DFT-PBE predicts that an isolated sheet of Hf3TaSSe7 in Cm (1-layer) (remark: doubtful: it includes the strain energy of another functional's geometry) has a ΔEf of -1.21 eV per atom.
DFT-PBEsol predicts that a (1 0 0)-oriented surface of Ta5VC6 in C2/m (film 19.8 angstroms in thickness) has a calculated bandgap energy of 0.00 eV.
HSE06@PBE predicts that the (010) surface of HfMoO5 in Cm (9.6 Å film) has an E_vac − E_VBM of 8.11 eV.
HSE06+D3(BJ) predicts that α-lithium oxide has a calculated bandgap energy of 6.60 eV. As measured, it has a band gap of 8.0 eV (single crystal).
DFT-PBE gives a (1 1 0)-oriented surface of TiCo2Be in Fm-3m (film 7.9 angstroms in thickness) a surface energy per unit area of 2.51 J/m².
PET-OMAD-S (machine-learned potential) gives a (10-10)-oriented surface of NiAs-type SnCu in P6_3/mmc (film 10.6 angstroms in thickness) a surface energy per unit area of 0.89 J/m².
PBE+D3(BJ) gives NbWS2Se2 in Cm a length of lattice vector a of 12.31 Å, a b-axis length of 3.288 Å, a lattice constant c of 5.705 Å, a volumetric mass density of 7.274 g/cm^3, an average nearest-neighbour interatomic distance of 2.469 Å and a lattice angle β of the conventional cell of 99.47 deg.
DFT-PBE predicts that a (0001)-oriented surface of alpha-quartz silica in P3_221 (film 9.1 angstroms in thickness) has an electron affinity χ of 4.55 eV. When SiO2 (amorphous) is measured, the electron affinity is 0.9 eV (300 K, approximate).
DFT-PBEsol gives a (11-20)-oriented surface of CdMnTe2 in P3m1 (film 6.8 angstroms in thickness) (remark: not the ground state) a magnetic moment per atom of 1.25 μ_B/atom.
DFT-PBE predicts that a neutral Li-on-Sr antisite in LiSr3SbO6 in R-3c (44-atom cell, from the pure elements) has a formation energy of 4.18 eV.
DFT-PBEsol gives SiGe2S6 in C2 an electron effective mass of 0.52 m_e.
MACE-MPA-0 (machine-learned potential) gives yttrium oxyselenide (Y2O2Se) in I4/mmm a volume per atom of 17.9 A^3/atom.
PET-OMat-S+D3(BJ) (machine-learned potential) predicts that Ga4TeSeS2 in P3m1 has a bulk modulus K of 31 GPa.
MACE-MPA-0 (machine-learned potential) predicts that a (1 1 0)-oriented surface of alpha-ThSi2-type strontium disilicide (film 14.0 angstroms in thickness) has a surface energy per unit area of 0.67 J/m².
optB88-vdW predicts that a (11-20)-oriented surface of alpha-hafnium (film 6.4 angstroms in thickness) (remark: doubtful) has a D(E) averaged from about 0.2 eV below to about 0.2 eV above EF of 0.993 states/eV per atom.
DFT (LDA) predicts that InSc2N3 in P3m1 has a calculated maximum gap around the Fermi energy of 1.811 eV and a calculated HOMO-LUMO energy gap ΔEHL of 1.811 eV.
DFT-PBE predicts that a neutral Al antisite on the P site (site 1 of 2) in Ga2Al2P3As in Pmm2 (supercell size: 32 atoms) (remark: doubtful) has a net magnetic moment of the simulation cell (spin only) of 0.243 Bohr magnetons and a largest on-site spin moment of 0.020 Bohr magnetons.
DFT-PBE predicts that a neutral Sb-on-In antisite in In2AlSb3 in I-4m2 (30-atom cell, from the pure elements) (remark: doubtful: it includes the strain energy of another functional's geometry) has a formation energy of 1.56 eV.
r²SCAN+rVV10 gives Rb2SeBr3Cl3 in R-3m (remark: doubtful: it includes the strain energy of another functional's geometry) a ΔEf of -1.32 eV per atom.
WC predicts that a neutral vacant O site (6-fold site) in SrCu2O3 in Cmmm (supercell size: 36 atoms) has a D(E) averaged from about 0.4 eV below to about 0.4 eV above EF of 0.337 states/eV per atom.
GFN1-xTB (tight binding) predicts that Nb4S3Se5 in P3m1 has a D(E) averaged from about 0.4 eV below to about 0.4 eV above EF of 1.039 states/eV per atom.
DFT-PBE gives orthorhombic-I zirconia a calculated bandgap energy of 3.54 eV. Experimentally, ZrO2 (phase not stated) has a band gap of 5.6 eV (nominal reported gap).
DFT-r2SCAN gives a (10-10)-oriented surface of molybdenum mononitride (MoN) in P6_3/mmc (film 12.4 angstroms in thickness) (remark: doubtful: it includes the strain energy of another functional's geometry) a surface energy per unit area of 2.23 J/m².
MACE-MPA-0 (machine-learned potential) predicts that Pb2SSe in R-3m has a volume per atom of 28.7 A^3/atom.
HSE06@PBE gives the (11-20) surface of CuPt-ordered InGaP2 in R3m (4.1 Å film) an E_vac − E_VBM of 5.96 eV.
GW (G0W0@PBE) predicts that ScInGeSiO7 in P1 has a calculated bandgap energy of 5.31 eV.
MACE-MPA-0 (machine-learned potential) gives a neutral Se interstitial in 2H-MoSe2 in P63/mmc (24-atom cell, Se-rich) (remark: doubtful: it includes the strain energy of another functional's geometry) a formation energy of 3.76 eV.
DFT-r2SCAN gives Sn2Ge3Si3 in Pm a length of lattice vector a of 6.785 Å, a b-axis length of 4.088 Å and a lattice constant c of 7.085 Å.
DFT-PBEsol predicts that an Ag dopant on a Ru site (site 3 of 4) in Ru3Pt in P-6m2 (4.17% Ag doping, -1% biaxial strain in the (0001) plane) has a D(E) averaged from about 0.4 eV below to about 0.4 eV above EF of 1.075 states/eV per atom.
PET-OMat-S (machine-learned potential) predicts that a Sn dopant on an Al site in PtCuAl4 in I422 (1-in-16 replacement) has an energy of substitution of 0.50 eV.
SevenNet-0 (machine-learned potential) gives titanium tribromide (TiBr3) in P-1 (remark: doubtful: it includes the strain energy of another functional's geometry) a ΔEf of -1.35 eV per atom. In the lab, TiBr3 (phase not stated) shows a formation enthalpy of -550.2 kJ/mol (298.15 K).
DFT-PBEsol gives a Zn dopant on a Cu site in copper indium oxide (CuInO2) in C2/m ((11-20)-oriented, in-plane biaxial strain of +0.75%, 1 of 9 sites doped) a length of lattice vector a of 5.774 Å, a b-axis length of 3.309 Å, a lattice constant c of 6.107 Å, a ⟨d⟩ from the doped site to its 2 NNs of 1.823 Å and a change in cell volume per atom of 0.769 %.